DFT results

The reaction [C2H3O2]* + MoF6 → F* + [C2H3O2]MoF5 at a full inhibitor layer of acetic acid (bound by AcOH + OH* → C2H3O2* + H2O; 3.4 per nm²) on a-SiO2 slab with 4.1 surface OH per nm² (surface cell area 1.45 nm²) was studied in r²SCAN+rVV10 (remark: an unconfirmed saddle; one patch of a glass that a learned potential made; the slab has a lower form), where its Bader charge of the reacting Si atom at the transition state equals 3.36 e, its Bader charge of the reacting O atom at the transition state equals -1.16 e, its Bader charge of the reacting Mo atom at the transition state equals 3.15 e and its Bader charge of the reacting F atom at the transition state equals -0.80 e.

Within r²SCAN+rVV10, the reaction [C7H5O2]* + HfCl4 → Cl* + [C7H5O2]HfCl3 at a full inhibitor layer of benzoic acid (bound by PhCOOH + NH2* → C7H5O2* + NH3; 4.3 per nm²) on amorphous Si3N4 with 4.3 NH2 and 4.3 NH per nm² (1.16 nm² cell) (remark: one patch of a glass that a learned potential made; the slab has a lower form) is found to have a Bader charge of the reacting Si atom at the transition state of 3.09 e, a Bader charge of the reacting O atom at the transition state of -1.32 e, a Bader charge of the reacting Hf atom at the transition state of 2.48 e and a Bader charge of the reacting Cl atom at the transition state of -0.71 e.